Computed values

Within vdW-DF2, ZrV2N (space group P4/nmm) is found to have an E_form of -0.85 eV/atom.
Within DFT-r2SCAN, Cd8SeTe7 (space group Pmm2) (remark: doubtful: two programs disagree under PBEsol) is found to have an atomic volume of 34.4 Å^3/atom.
Within DFT-r2SCAN, yttrium orthosilicate (Y2SiO5) (space group Pnma) is found to have an onset energy of strong light absorption (abs. coeff. 10/μm) of 5.911 eV, a R at 589 nm of 7.966 %, an index of refraction n for 589 nm light of 1.786, an optical constant k at λ = 589 nm of 0.000, an index of refraction n for 193 nm light of 2.307 and an optical constant k at λ = 193 nm of 0.242. Experimentally, Y2SiO5 (monoclinic C, C2/c) has a refractive index of 1.8 (single crystal).
C16H10HgN4S4 (space group C2) was studied in HSE06+D3, where its calculated min. direct gap equals 3.584 eV.
SrWF6 (space group Fm-3m) was studied in PET-OMat-S (machine-learned potential), where its Hill shear modulus equals 17.42 GPa, its E_VRH equals 46.66 GPa, its C11 equals 126.3 GPa, its C12 equals 9.47 GPa, its C44 equals 5.28 GPa and its isotropic Poisson ratio (VRH) equals 0.339.
Rb2HgSnSe4 (space group I-42m) (keeping the K2HgSnSe4 lattice) was studied in SevenNet-l3i5 (machine-learned potential), where its C44 equals 5.75 GPa, its isotropic Poisson ratio (VRH) equals 0.327, its polycrystalline longitudinal sound velocity equals 2.473 km/s, its transverse sound velocity v_t of the polycrystalline aggregate equals 1.253 km/s and its θ_D^el equals 134.0 K.
Cd4GeSiO8 (space group P2/m) (+0.8% isotropic strain within the (010) plane) was studied in MGGAC, where its calculated band gap equals 1.60 eV.
Within WC, MgHgZn3S5 (space group Imm2) (keeping the MgHgZn3Se5 lattice) is found to have a calculated min. direct gap of 1.117 eV.
Within rev-vdW-DF2, URe2 (space group Cmcm) is found to have a density of states N(E) averaged over approximately E_F ± 0.4 eV of 1.643 states/eV per atom.
Within PET-OMat-S (machine-learned potential), MnAu8Cu2 (space group C2/m) (+1.5% isotropic strain within the (100) plane) is found to have a strain energy of 1.717 meV atom⁻¹ and a mean in-plane normal stress in the tension-positive convention of 1.041 GPa.
Ti2Ni2SiGe (space group P21/m) (P = 12 GPa) was studied in DFT-PBEsol (remark: doubtful: the average over energy may be far from the value at the Fermi level itself, and can even change the other way), where its density of states N(E) averaged over approximately E_F ± 0.4 eV equals 0.482 states/eV per atom.
Within DFT-r2SCAN, PdCuAsO (space group P4/nmm) ((001)-plane biaxial strain: +1.5%, cell clamped out of plane) is found to have a density of states N(E) averaged over approximately E_F ± 0.2 eV of 0.528 states/eV per atom and a mean in-plane normal stress in the tension-positive convention of 3.817 GPa.